DFT results

Within r2SCAN, Ba3Pt4In2Ga2 in P-3m1 is found to have a volume of 26.8 Å³ per atom.
Al3CrS6 in R3 was studied in r2SCAN, where its Curie Weiss temperature equals -55 K.
RhIrGe2 in Pmn21 was studied in r2SCAN, where its elastic constant (C44) equals 84.1 GPa, its elastic constant (C55) equals 76.9 GPa and its elastic constant (C66) equals 102 GPa.
C9H9F3N2O3S in P21 was studied in r2SCAN+rVV10, where its hole mass (along b) equals 12 m_e, its hole mass (normal to the bc plane) equals 24 m_e and its hole mass (along c) equals 36 m_e.
Within r2SCAN, CrHf3S6 in R-3 is found to have a states at the Fermi level of 0.26 per eV per atom.
Within r2SCAN, Er3Pt4 in R-3 is found to have an interband ε2 (0.5 eV) of 72, an interband ε2 (0.75 eV) of 50, an interband ε2 (1 eV) of 45, an interband ε2 (1.25 eV) of 36, an interband ε2 (1.5 eV) of 29 and an interband ε2 (2 eV) of 20.
Within r2SCAN, Rh2SnP in Pmmn is found to have an interband ε2 (3 eV) of 11 and an interband ε2 (5 eV) of 13.
Ba5Pd2Sb in I4/mcm was studied in r2SCAN, where its states at the Fermi level per eV per atom of its element (Ba 5d) equals 0.86, its states at the Fermi level per eV per atom of its element (Pd 4d) equals 0.12, its states at the Fermi level per eV per atom of its element (Sb 5s) equals 0.026 and its states at the Fermi level per eV per atom of its element (Sb 5p) equals 0.28.
SiP in R-3m was studied in r2SCAN+rVV10, where its nearest neighbours (Si–P) equals 2.26 Å.
Within HSE06, FrNbTe3 in P63mc is found to have a theoretical band gap with spin-orbit coupling of 0.00 eV.
Within r2SCAN, Y2Sc3S4 in P-3m1 is found to have an interband ε2 (3 eV) of 4.0 and an interband ε2 (5 eV) of 4.6.
Am3NbO6 in P21/c was studied in r2SCAN, where its electrons per atom (filled shells, Am 6d) equals 1.0, its band centre from the valence band top (filled shells, Am 6d) equals -5.32 eV, its electrons per atom (filled shells, Am 5f) equals 6.6, its band centre from the valence band top (filled shells, Am 5f) equals -0.44 eV, its electrons per atom (filled shells, Nb 4d) equals 2.6 and its band centre from the valence band top (filled shells, Nb 4d) equals -6.18 eV.